When C₁₆H₈F₆O₆S₂ (P1̄) (at 1 gigapascals) is calculated with r²SCAN+D3(BJ) (remark: doubtful), the electron band mass is 2.30 mₑ.

We ran r²SCAN on γ-TeO₂ (uniaxial strain ε = -2% along [001]) and found that its electron band mass is 0.68 mₑ.

We ran r²SCAN on Li₂CdSTe (P3m1) (+4.5% (0001) biaxial strain) and found that its electron band mass is 0.17 mₑ.

When CdSiO3 (P21/c) (-1% uniaxial strain along [010]) is calculated with GGA-PBEsol, the electron band mass is 0.37 mₑ.

When SrCa₂PbTe₄ (P2/m) is calculated with TASK (remark: doubtful), the electron band mass is 0.40 mₑ.

When MgSnO3 (P4mm) is calculated with r²SCAN, the electron band mass is 0.25 mₑ.

When Al₆Se₅S (P3m1) is calculated with EV93, the electron band mass is 0.58 mₑ.

When AgSbS₁₆F₆ (C2/c) (at 1 gigapascals) is calculated with rVV10 (remark: doubtful: two programs disagree under rVV10), the electron band mass is 2.97 mₑ.

We ran HLE17 on MgCdHg2Te4 (R3m) and found that its electron band mass is 0.06 mₑ.

We ran LAK on Mg₆TiO₈ (Fm3̄m) (uniaxial strain ε = +2% along [001]) (remark: doubtful) and found that its electron band mass is 3.22 mₑ.

When InTaO₄ (Cmcm) is calculated with r²SCAN, the electron band mass is 0.58 mₑ.

When beta-O (R-3m) (-1% biaxial strain in the (0001) plane) is calculated with r²SCAN+D3(BJ), the electron band mass is 2.76 mₑ.